## Ba2HfTaO6 (P4/mmm), P substituting for O (next to 1 Hf and 1 Ta), 1 in 18
DFT-PBE results
density of states within about 0.4 eV of the Fermi level: 0.165 states/eV per atom

## orthorhombic TaIrSi (Pnma, No. 62), Ga_Si defect, dopant: Ga, 25%
SCAN results
density of states within about 0.4 eV of the Fermi level: 0.374 states/eV per atom